First-principles data

When the (10-10) surface of SiO2 (P3121) is measured, the surface energy is 1.03 J/m² (quartz, (10-10) face). Within DFT (LDA), the (10-10) facet of α-quartz silica (10.0 Å thick) (remark: doubtful: it includes the strain energy of another functional's geometry) is found to have a surface energy of 2.10 J/m².

The (110) facet of CoNiB<sub>2</sub> (cobalt nickel boride) in No. 38 (6.2 Å thick) was studied in PET-OMat-S (machine-learned potential), where its surface energy equals 1.72 J/m².

Within DFT-r2SCAN, the (001) surface of Cd2P3I in C2/c (11.1 Å film) is found to have a surface energy of 0.75 J/m².

The (010) facet of HfMoO<sub>5</sub> (hafnium molybdenum oxide) in No. 8 (9.6 Å thick) was studied in DFT-r2SCAN, where its surface energy equals 0.37 J/m².

Within DFT-PBE, the (10-10) facet of Pb<sub>3</sub>SeTe<sub>2</sub> in No. 164 (7.9 Å thick) is found to have a surface energy of 0.31 J/m².

Within DFT-PBEsol, the (010) facet of CoWP (cobalt tungsten phosphide) in No. 62 (5.6 Å thick) is found to have a surface energy of 2.86 J/m².

Within rSCAN, the (100) facet of Zn<sub>3</sub>SSe<sub>2</sub> in No. 36 (17.6 Å thick) (remark: doubtful: it includes the strain energy of another functional's geometry) is found to have a surface energy of 0.39 J/m².

Within DFT-PBE, the (010) surface of W2GeSi3 in Amm2 (6.9 Å film) is found to have a surface energy of 2.06 J/m².

The (11-20) facet of B<sub>2</sub>AsSb in No. 156 (5.3 Å thick) was studied in PBEsol+D3(BJ) (remark: doubtful: it includes the strain energy of another functional's geometry), where its surface energy equals 1.58 J/m².

Within PET-OMat-S (machine-learned potential), the (010) facet of intermetallic CoNi<sub>2</sub>Al<sub>3</sub> in No. 65 (18.4 Å thick) is found to have a surface energy of 1.56 J/m².

Experimentally, Ti (P63/mmc) has a mean surface energy of 1.7 J/m². Within WC, the (001) surface of Ti in Fm-3m (8.2 Å film) (remark: doubtful: it includes the strain energy of another functional's geometry) is found to have a surface energy of 1.80 J/m².

The (001) facet of scheelite calcium tungstate (5.8 Å thick) was studied in PET-OMAD-S (machine-learned potential), where its surface energy equals 0.45 J/m².

Within PBE+D3(BJ), the (11-20) facet of KCaCO<sub>3</sub>F in No. 187 (10.2 Å thick) is found to have a surface energy of 0.68 J/m².

The (010) facet of titanium orthosilicate (TiSiO<sub>4</sub>) in No. 65 (9.5 Å thick) was studied in LDA+U (remark: doubtful: it includes the strain energy of another functional's geometry), where its surface energy equals 1.69 J/m².

Within DFT-PBEsol, the (100) facet of Mg<sub>3</sub>SSe<sub>2</sub> in No. 119 (8.3 Å thick) is found to have a surface energy of 0.53 J/m².

Within DFT-PBEsol, the (11-20) facet of intermetallic NiAg in No. 187 (6.7 Å thick) is found to have a surface energy of 1.39 J/m².

The (001) facet of intermetallic FeNi<sub>2</sub> in No. 139 (21.2 Å thick) was studied in PET-OMat-S (machine-learned potential), where its surface energy equals 2.30 J/m².

Within DFT-PBEsol, the (010) facet of intermetallic CoFe in No. 11 (4.0 Å thick) (remark: doubtful: it includes the strain energy of another functional's geometry) is found to have a surface energy of 2.86 J/m².

Within vdW-DF-cx, the (11-20) facet of LiCrSSe in No. 160 (7.2 Å thick) is found to have a surface energy of 1.09 J/m².

Within MACE-MPA-0 (machine-learned potential), the (010) facet of Ti<sub>5</sub>C<sub>2</sub>N<sub>3</sub> in No. 71 (4.3 Å thick) is found to have a surface energy of 1.89 J/m².

The (110) facet of NbNiSi (niobium nickel silicide) in No. 216 (4.0 Å thick) was studied in DFT-PBEsol, where its surface energy equals 2.24 J/m².

The (11-20) facet of intermetallic PdAg<sub>3</sub> in No. 187 (8.5 Å thick) was studied in DFT-PBE (remark: doubtful: it includes the strain energy of another functional's geometry), where its surface energy equals 1.03 J/m².

Within PET-OMat-S (machine-learned potential), the (110) surface of TiSiGe in F222 (6.4 Å film) is found to have a surface energy of 1.47 J/m².

Within EAM (force field), the (110) facet of intermetallic AgPdAl<sub>2</sub> in No. 225 (8.9 Å thick) is found to have a surface energy of 1.08 J/m².